Calculated properties

crystal  symmetry  case  functional  calculated VBM–CBM gap [eV]  observed
rutile titania  -  under biaxial strain of -0.75% in the (100) plane  PBEsol  1.83  unstrained TiO2 (rutile, P42/mnm): band gap = 3.05 eV (crystalline)
trigonal ordered In0.5Ga0.5Se0.5S0.5  P3m1  -  HSE06  1.45  -
TaVO5  P2/m  +1% biaxial strain in the (001) plane  PBE  0.89  -
MgSc2ZrO6  P21/c  -  PBEsol  3.78  -
bismuth trisulfide  -  2D form  PBE  1.10  -
orthorhombic CrW3C2N2  Fmm2  -  WC  0.00  -
monoclinic ordered Mg0.5Zn0.5TiO3  C2/c  -  PBE  3.47  -
Rb2SrCaBr6  P21/c  -  r2SCANh  5.81  -